Calculated properties

We ran WC on orthorhombic Na5LiS6 (No. 38) (+2.4% biaxial strain in the (010) plane, other dimensions held) and found that its electron effective mass is 0.36 m_e.
We ran GGA-PBEsol on monoclinic Li3Mn3SbO8 (No. 12) (+2.4% biaxial strain in the (001) plane) and found that its largest spin moment on one atom is 4.328 μB, its energy relative to the unstrained cell is 5.894 meV/atom and its mean in-plane stress, positive in tension is 3.928 GPa.
We ran PBEsol+D3(BJ) on tetragonal NaInTe2 (No. 140) (at 0.5 GPa) and found that its calculated band gap is 0.62 eV.
When orthorhombic TaVN2 (No. 44) is calculated with PET-OMAD-S (machine-learned potential) (remark: without LO-TO splitting), the highest zone-center phonon is 695 cm-1.
We ran r²SCAN on fcc Ru and found that its density of states within about 0.4 eV of the Fermi level is 1.042 states/eV per atom.
When monoclinic ordered Si0.5Ge0.5 (No. 6) is calculated with PET-OMat-S (machine-learned potential), the formation energy is 0.03 eV/atom.
We ran r²SCAN on orthorhombic PbHfO3 (No. 38) (-1.2% biaxial strain in the (100) plane) and found that its hole mass (harmonic mean over directions) is 0.589 m_e, its energy relative to the unstrained cell is 4.285 meV/atom and its mean in-plane stress, positive in tension is -3.948 GPa.
We ran PBEsol+U on MgNiTi2O6 (R3) (-1% biaxial strain in the (0001) plane) and found that its magnetic moment is 0.20 μB/atom.
We ran GGA-PBE on orthorhombic Ca2ZrSnO6 (No. 38) and found that its density is 4.298 g/cm³, its mean distance to the nearest neighbour is 2.072 Å, its lattice constant a is 3.898 Å, its lattice constant b is 7.809 Å and its mean distance from the Zr site to its 5 nearest neighbours is 2.037 Å.
When defect chalcopyrite ZnIn2Te4 is calculated with GGA-PBEsol, the lowest optical phonon at the zone centre (negative if imaginary) is 48.94 cm⁻¹.
We ran MACE-MPA-0 (machine-learned potential) on rhombohedral PbZnTe2 (No. 166) and found that its elastic constant C44 is 18.28 GPa, its Poisson's ratio (Hill average) is 0.393, its longitudinal speed of sound in a polycrystal is 2.814 km/s, its transverse speed of sound in a polycrystal is 1.182 km/s and its elastic Debye temperature is 129.3 K.
We ran GGA-PBE on tetragonal WSi2 (No. 139) and found that its density of states within about 0.2 eV of the Fermi level is 0.091 states/eV per atom.
When a freestanding sheet of GaSe is calculated with PBE+D3, the electron effective mass is 0.26 m_e.
We ran GGA-PBE on monoclinic InGaAlP3 (No. 8) (-4.5% uniaxial strain along [010]) (remark: doubtful) and found that its mean electronic relative permittivity is 9.899 and its long-wavelength refractive index (mean over directions) is 3.146.
When hexagonal MoSeTe (No. 187) (+1% biaxial strain in the (0001) plane) is calculated with HSE06@PBE, the calculated band gap is 0.98 eV.
We ran GGA-PBEsol on LaScO3 (R3c) and found that its formation energy is -3.62 eV/atom.
We ran WC on TiNb2CN2 (I4mm) (+4.5% shear strain between [001] and [100]) and found that its density of states within about 0.2 eV of the Fermi level is 0.409 states/eV per atom.
When monoclinic MgSc2GeO6 (No. 14) (at 15 GPa) is calculated with GGA-PBEsol, the calculated smallest direct gap is 4.707 eV.
When cubic K3Bi (on the lattice of Rb3Bi) is calculated with r²SCAN, the mean distance to the nearest neighbour is 3.899 Å and the mean distance from the K site to its 8 nearest neighbours is 3.899 Å.
When tetragonal HfNiSi2 (No. 123) is calculated with PET-OMat-S (machine-learned potential), the formation energy is -0.44 eV/atom.
We ran GGA-PBEsol on monoclinic IrNi3GeSi3 (No. 6) (+1.5% biaxial strain in the (001) plane) and found that its longest distance from Ge to its first shell of neighbours is 2.792 Å and its strain normal to the (001) plane is -1.519 %.
We ran MACE-MPA-0+D3(BJ) (machine-learned potential) on monoclinic InScAl2O6 (No. 8) and found that its volume is 11.0 Å³/atom.
We ran HSE06@PBE on cubic CdSe (No. 216) and found that its calculated band gap is 1.33 eV. Measurements on it find a band gap of 1.7 eV (zincblende, 300 K).
We ran r²SCAN on orthorhombic Hf3SnO8 (No. 71) and found that its density is 8.681 g/cm³, its mean distance to the nearest neighbour is 2.075 Å, its lattice constant a is 6.434 Å, its lattice constant b is 6.803 Å, its lattice constant c is 6.837 Å and its mean distance from the Hf site to its 6 nearest neighbours is 2.088 Å.
We ran RPBE on tetragonal Na2TaNbO6 (No. 123) and found that its elastic constant C33 is 408.1 GPa, its elastic constant C44 is 76.61 GPa, its Poisson's ratio (Hill average) is 0.256, its longitudinal speed of sound in a polycrystal is 7.740 km/s, its transverse speed of sound in a polycrystal is 4.431 km/s and its elastic Debye temperature is 626.9 K.
When tetragonal Ba3TaTi2O9 (No. 123) (+3% uniaxial strain along [110], other dimensions held) is calculated with GGA-PBE, the calculated band gap is 0.00 eV.
When orthorhombic RuMnSe4 (No. 65) is calculated with GGA-PBE, the volume is 20.7 Å³/atom.
When A7 Sb is calculated with PBE+rVV10L (remark: doubtful), the density of states within about 0.4 eV of the Fermi level is 0.155 states/eV per atom.
We ran MACE-MPA-0 (machine-learned potential) on rhombohedral SrAl2TiO6 (No. 155) (at 6 GPa) and found that its volume is 10.0 Å³/atom.
We ran GGA-PBEsol on cubic Tl2MgZnH6 (No. 225) (+1.6% biaxial strain in the (110) plane) and found that its calculated smallest direct gap is 0.693 eV.
When orthorhombic KScHf2O6 (No. 38) (at 5 GPa) is calculated with PET-MAD-S 1.6 (machine-learned potential), the volume is 13.3 Å³/atom.
When wurtzite HgSe is calculated with DFT-LDA, the lowest optical phonon at the zone centre (negative if imaginary) is 19.95 cm⁻¹.